Cu substituting for Al at the (101)[010] symmetric tilt grain boundary in θ-CuAl2, solute coverage of 1.08 nm⁻²; RPBE (remark: not checked against measurements; a lower structure of the clean boundary exists); segregation energy from the same sort of site in bulk CuAl2 (negative if bound) at the most stable site: -0.48 eV